Calculated properties

Ga₂AsN (space group P4̄m2) by r2SCAN+D4 → bulk modulus B_0 115 GPa
FePtNi (space group P3m1) by SevenNet-l3i5 (machine-learned potential) → bulk modulus B_0 200 GPa